MACE-MPA-0 (machine-learned potential) run on orthorhombic Ge2Si11C (No. 44), ε_biax = +0.8% in the (100) plane finished: strain energy = 1.325 meV per atom, mean biaxial stress (tension positive) = 1.378 GPa
PET-OMat-S (machine-learned potential) run on hexagonal Ta2NbN3 (No. 174), ε_biax = -1.5% in the (0001) plane finished: volume = 11.4 Å^3/atom
HSE run on tetragonal MnFe2PdNi2 (No. 99) (remark: doubtful: it relaxed to a cell whose proportions differ from the given one's by over 8%) finished: volume = 13.3 Å^3/atom
DSH run on rhombohedral KBiZr2O6 (No. 146) finished: calculated bandgap = 5.72 eV